rev-vdW-DF2 run on α-cristobalite SiO2(101) with 4.9 single silanols per nm², band of the bend of OH bonded to Si and Zr (mixed with the bend of OH bonded to Si; Si-O stretch of OH bonded to Si; one mode per cell) at the reacting site before the step Zr-O-H* + HfCl4 → Zr-O-HfCl3* + HCl (earlier: ZrCl4 binds at O-H and loses Cl as HCl, then H2O replaces the grafted group's Cl with OH, releasing HCl (three times)), 1.6 nm² cell (remark: such values missed their lab check in r2SCAN+rVV10) finished: harmonic frequency = 963 cm⁻¹